Nb<sub>5</sub>HfN<sub>6</sub> (space group P-6m2) by PBE => electronic density of states near the Fermi level (within about 0.4 eV) 0.247 states/eV per atom